Simulation summary

Q: What does RPBE on rescaled PBEsol geometries give for the close-packed B-type step (triangular microfacet) on the Ti-terminated (111) surface of cubic TiN in No. 225 (unreconstructed, one layer high, from the vicinal (332) surface with terraces 13.8 Å wide, second lowest-energy edge termination in PBEsol at midway chemical potentials, whose least coordinated atom is Ti with 2 neighbours, with 0.33 fewer N atoms per period than the crystal and its terraces would have) (remark: such dipoles came out smaller than the few measured ones)?
A: The electric dipole moment of one repeat length of step (positive for work function change ΔΦ < 0) is 0.514 D.